Simulation summary

Compound & System & Functional & Minimum Cl-Zr distance between adsorbate Cl and surface Zr [angstrom] & Minimum Al-O distance between adsorbate Al and surface O [angstrom] & Largest Al-Cl bond length change upon adsorption [angstrom] & Largest Al-C bond length change upon adsorption [angstrom] \\
\hline
AlMe2Cl adsorbed on fluorinated monoclinic ZrO2(001), with 7.5 bridging F per nm² & molecular adsorbate, areal density 0.93 nm⁻² & r²SCAN+rVV10 & 2.63 & 1.86 & 0.200 & 0.015 \\